Simulation summary

When GaInZn3O6 (amorphous) is measured, the optical gap is 2.95 eV (298 K, nominal target composition, film Zn content differs, Tauc plot). Calculations on GaInZn3O6 in R3m with HSE06@PBE yield a calculated maximum gap around the Fermi energy of 2.875 eV and a calculated E_gap (HOMO-LUMO) of 2.875 eV.
Calculations on neutral Si on the Ge site (site 2 of 5) in Ge5Si in P3m1 (in the germanium-rich limit, using a cell of 24 atoms) with vdW-DF (remark: doubtful: it includes the strain energy of another functional's geometry) yield an E_form of -0.7 eV.
With PBEsol, we obtain for the (11-20) surface of MgGeN2 (magnesium germanium nitride) in P3m1 (9.6 Å thick film) a conduction band minimum below the vacuum level of 4.1 eV.
Calculations on the (11-20) surface of NbGeCSi in P3m1 (7.3 Å thick film) with PBEsol (remark: doubtful) yield a DOS within ~0.2 eV of EF of 0.349 states/eV per atom.